DFT results

- Ir(111) surface carrying 1.3 adsorbed nitrogen atoms per nm², with no termination before adsorption, reaction 1/2 N2(g) → N(surface), 0.76 nm² slab cell: r2SCAN+rVV10 (remark: this method missed its lab check) mean reaction energy (from zero up to this coverage) -0.38 eV
- Br adsorbed on clean Ge(100)-p(2×2) with tilted dimers, 6.3 atoms/nm², reaction 1/2 Br2(g) → Br(surface), 1.28 nm² slab cell: HSE06//r2SCAN+rVV10 (remark: r2SCAN+rVV10 missed its lab check on metals) mean reaction energy (from zero up to this coverage) -1.77 eV, mean reaction energy (from 4.7 per nm² up to this coverage) -1.84 eV
- AlN(10-10), with one NH2 on each top Al and one H on each top N, after adsorbing 4.3 HF per nm², reaction HF(g) → HF(surface, split or whole), 0.93 nm² slab cell: rev-vdW-DF2//r2SCAN+rVV10 (remark: not checked against measurements) mean reaction energy (from zero up to this coverage) -1.62 eV, mean reaction energy (from 2.2 per nm² up to this coverage) -1.50 eV
- initially bare NiAl(110), after adsorbing 26.0 F per nm², reaction F(g) → F(surface), 0.92 nm² cell: r2SCAN+rVV10 (remark: this method missed its lab check; a rebuilt layer, which a real surface needn't reach) mean reaction energy (from zero up to this coverage) -5.36 eV
- α-cristobalite SiO$_{2}$(101) hydroxylated with 4.9 single silanols per nm², with F in place of 0.6 OH per nm², reaction OH(surface) + 1/2 F2(g) → F(surface) + 1/2 O2(g) + 1/2 H2(g), 1.63 nm² slab cell: rev-vdW-DF2//r2SCAN+rVV10 (remark: not checked against measurements) mean reaction energy (from zero up to this coverage) -0.60 eV
- monolayer H-terminated Si(110) (one H per top Si atom) after uptake of a further 4.8 H atoms per nm², reaction 1/2 H2(g) → H(surface), 1.25 nm² slab cell: RPBE//r2SCAN+rVV10 (remark: r2SCAN+rVV10 missed its lab check on metals; a rebuilt layer, which a real surface needn't reach) mean reaction energy (from zero up to this coverage) 0.13 eV, mean reaction energy (from 3.2 per nm² up to this coverage) 0.05 eV
- Ag(111) surface carrying 6.9 adsorbed chlorine atoms per nm², with no termination before adsorption, reaction HCl(g) → Cl(surface) + 1/2 H2(g), 0.86 nm² slab cell: rev-vdW-DF2//r2SCAN+rVV10 (remark: r2SCAN+rVV10 missed its lab check) mean reaction energy (from zero up to this coverage) -0.64 eV
- initially bare β-Si$_{3}$N$_{4}$(10$\bar{1}$0) surface after substitution of 3 Cl for each of 0.8 N atoms per nm², reaction N(surface) + 3/2 Cl2(g) → 3 Cl(surface) + 1/2 N2(g), 1.32 nm² slab cell: r2SCAN+rVV10 (remark: not checked against measurements; a rebuilt layer, which a real surface needn't reach) mean reaction energy (from zero up to this coverage) -9.15 eV
- Cl-terminated Si$_{0.5}$Ge$_{0.5}$(100)-(2×1) (one Cl per dimer atom) after adsorption of 13.1 O atoms/nm², reaction H2O(g) → O(surface) + H2(g), 1.23 nm² slab cell: HSE06//r2SCAN+rVV10 (remark: r2SCAN+rVV10 missed its lab check on metals; a rebuilt layer, which a real surface needn't reach; one random arrangement of the alloy) mean reaction energy (from zero up to this coverage) -1.07 eV
- slab of GaN(0001) passivated with OH on ¾ of its uppermost Ga atoms and H$_{2}$O on the remaining ¼, after one-for-one replacement of OH by F to a coverage of 1.0 F/nm², reaction OH(surface) + HF(g) → F(surface) + H2O(g), 1.05 nm² slab cell: rev-vdW-DF2//r2SCAN+rVV10 (remark: not checked against measurements; the polar slab has an unscreened field; the starting surface has a lower form) mean reaction energy (from zero up to this coverage) -0.34 eV
- clean InP(110) surface after uptake of 4.1 H atoms/nm², reaction 1/2 H2(g) → H(surface), 1.47 nm² slab cell: r2SCAN+rVV10 (remark: this method missed its lab check on metals) mean reaction energy (from zero up to this coverage) -0.21 eV, mean reaction energy (from 2.7 per nm² up to this coverage) -0.28 eV
- rearranged form of amorphous Al2O3 with F, after adsorbing 1.8 HF per nm², reaction HF(g) → HF(surface, split or whole), 1.11 nm² cell: r2SCAN+rVV10 (remark: not checked against measurements; a rebuilt layer, which a real surface needn't reach; one patch of a glass that a learned potential made) mean reaction energy (from zero up to this coverage) -1.62 eV, mean reaction energy (from 0.9 per nm² up to this coverage) -1.52 eV
- InGaZnO$_{4}$ (amorphous, initially bare) after 2-for-1 substitution of F for O at 7.7 O sites per square nanometer, reaction O(surface) + 2 HF(g) → 2 F(surface) + H2O(g), 1.16 nm² slab cell: r2SCAN+rVV10 (remark: not checked against measurements; a rebuilt layer, which a real surface needn't reach; one patch of a glass that a learned potential made) mean reaction energy (from zero up to this coverage) -1.81 eV, mean reaction energy (from 6.0 per nm² up to this coverage) -1.53 eV
- Au(100) surface carrying 0.7 adsorbed bromine atoms per nm², with no termination before adsorption, reaction Br(g) → Br(surface), 1.34 nm² slab cell: rev-vdW-DF2//r2SCAN+rVV10 (remark: r2SCAN+rVV10 missed its lab check) mean reaction energy (from zero up to this coverage) -2.51 eV
- ($\bar{1}$11) surface of hydroxylated monoclinic ZrO$_{2}$, 4.5 bridging OH groups per nm², following adsorption of 1.5 HCl per nm², reaction HCl(g) → HCl(surface, split or whole), 1.33 nm² slab cell: HSE06//r2SCAN+rVV10 (remark: not checked against measurements; a rebuilt layer, which a real surface needn't reach) mean reaction energy (from zero up to this coverage) -1.63 eV, mean reaction energy (from 0.8 per nm² up to this coverage) -1.62 eV
- MgO(100), starting from the clean surface, with 2.8 O per nm² each exchanged for 2 Br, reaction O(surface) + 2 HBr(g) → 2 Br(surface) + H2O(g), 1.41 nm² slab cell: HSE06//r2SCAN+rVV10 (remark: not checked against measurements; a rebuilt layer, which a real surface needn't reach) mean reaction energy (from zero up to this coverage) -0.90 eV, mean reaction energy (from 0.7 per nm² up to this coverage) -0.91 eV